Simulation summary

CCSD(T)//PBE0-D3(BJ) gives the gas-phase reaction SiI3CH2CHCH2 → SiI2CHCHCH2 + HI (remark: the same calculation in ωB97M-V missed its lab check on main-group barriers) a ΔH‡(298 K), single step of 287.6 kJ/mol. hybrid DFT (HSE06) gives a Sn_Si-O_i pair in alpha-quartz silicon dioxide in P3221, #154 (charge +1, spin 1/2, about C1 symmetry, nucleus: Si with 4 O at 1.61 to 1.62 Å, 3.67 Å from the atom with the most spin) (remark: the isotropic part lacks core polarization) a ²⁹Si A-tensor principal component of least magnitude of -0.26 MHz, a ²⁹Si principal hyperfine coupling constant (intermediate in magnitude) of 0.53 MHz and a largest-magnitude principal value of the ²⁹Si hyperfine tensor of 0.55 MHz. r2SCAN+rVV10 predicts that Co adatom on freestanding pristine h-BN monolayer, biaxially stretched by 2% (remark: not checked against measurements; assumes that the spin changes freely) has a barrier to cross the sheet from its landing position of 5.15 eV. r2SCAN+rVV10 gives the reaction Al-N + HBr → Al-Br + H-N of one molecule with one Al-N bond in amorphous AlN (at one 1.9 Å bond picked as typical, with the attacked Al bonded to 4 N, and the leaving N to 4 Al at angles of 112°, 116° and 121° to the bond) (remark: this method missed its lab check on reaction energies; a learned potential made the glass; other bonds change too; the search is unsure in glasses with a metal; the molecule falls apart with no barrier; the attacked bond doesn't fully break) a reaction Gibbs energy at 25 °C and 1 bar partial pressure of each gas of 4.29 eV, a reaction Gibbs energy at 400 °C and 1 bar partial pressure of each gas of 4.94 eV and a reaction Gibbs energy at 900 °C and 1 bar partial pressure of each gas of 5.77 eV. PBEsol on rescaled r2SCAN geometries gives a free-standing 0.48 nm diameter [2-1-10] nanowire of TaSi2 in P6222 (6 atoms per repeat, as Ta2Si4, 300 K, current along the wire) (remark: not checked against measurements; partly reconstructed from the ideal cut) a ballistic conductance G_b with E_F shifted by -0.2 eV of 0.999 G₀, a ballistic conductance G_b with E_F shifted by -0.1 eV of 0.982 G₀, a ballistic conductance G_b with E_F shifted by +0.1 eV of 2.45 G₀ and a ballistic conductance G_b with E_F shifted by +0.2 eV of 2.99 G₀. HSE06 (partly with r2SCAN force constants) + T-matrix and Boltzmann transport predicts that the H_i defect in GaN (gallium(III) nitride) (defects of charge -1 at 1×10²⁰ cm⁻³, no scattering by free electrons or holes, mean over crystal directions) (remark: the same calculation in r2SCAN missed its lab check on dopants that give free carriers; the defect's scattering is probably a little low) has a κ_lat at room temperature with boundary scattering (L = 20 nm) of 18.1 W/(m·K), a κ_lat at room temperature with boundary scattering (L = 100 nm) of 43.7 W/(m·K) and a κ_lat at room temperature with boundary scattering (L = 1000 nm) of 90.1 W/(m·K). optB88-vdW//r2SCAN+rVV10 gives the reaction MoO2Br2 → MoO2Br2* (between the inhibitors) at a full inhibitor layer of aniline (bound by aniline → C6H6N* + ½ H2; 4.5 per nm²) on clean TiN(100) surface (simulation cell cross-section 1.78 nm²) (remark: not checked against measurements; its electronic state is in doubt; the top may be a constrained point on the way into the layer) an energy barrier with respect to the adsorbed state of 0.86 eV. scalar-relativistic r2SCAN gives a free pair of neutral nitrogen and hafnium atoms (lowest-energy spin-unrestricted solution found) a N_α − N_β at R = 0.2 Å of 1, a N_α − N_β at R = 0.25 Å of 1, a N_α − N_β at R = 0.3 Å of 1, a N_α − N_β at R = 0.35 Å of 1, a N_α − N_β at R = 0.4 Å of 1 and a N_α − N_β at R = 0.45 Å of 3.